First-principles data

Formula, Space group, System, Functional, Remark, net magnetization [μB per atom]
BiPrSe₃, Cmcm, -, PBEsol, -, 0.40
Pd₃Rh, Pmmm, -, HSE06, doubtful, 0.73
Mn3N, P6322, -, HLE17, -, 2.50
Al₃Co₃Ni₂Ti₂, P4mm, -, r²SCAN, -, 0.30
GeRu₂, P6₃/mmc, -, r²SCAN, -, 0.45
Ge₃Ta₃TiV₂, Amm2, +2.25% [001]/[100] shear strain, PBEsol, -, 0.24
F₆NO₂Pd, Cmmm, -, vdW-DF-C09, -, 0.09
CoMn₃, P4/nmm, -, PBEsol+SOC, "doubtful: the run may have ended in a false, metastable or unconverged electronic or spin state", 0.00